Simulation summary

r2SCAN with spin–orbit coupling run on NaOH·H2O [Pbca], free holes (remark: The holes are so heavy that they may hop rather than move in bands, which the calculation assumes) finished: thermopower at 600 K for a doping level of 1e+18 cm⁻³ = 903 uV/K, thermopower at 600 K for a doping level of 1e+19 cm⁻³ = 705 uV/K, thermopower at 600 K for a doping level of 1e+20 cm⁻³ = 507 uV/K, thermopower at 600 K for a doping level of 1e+21 cm⁻³ = 310 uV/K
r2SCAN with spin–orbit coupling run on C2H8Li2N10O3 [P-1], free holes (remark: The holes are so heavy that they may hop rather than move in bands, which the calculation assumes) finished: thermopower at 600 K for a doping level of 1e+18 cm⁻³ = 750 uV/K, thermopower at 600 K for a doping level of 1e+19 cm⁻³ = 551 uV/K, thermopower at 600 K for a doping level of 1e+20 cm⁻³ = 352 uV/K, thermopower at 600 K for a doping level of 1e+21 cm⁻³ = 142 uV/K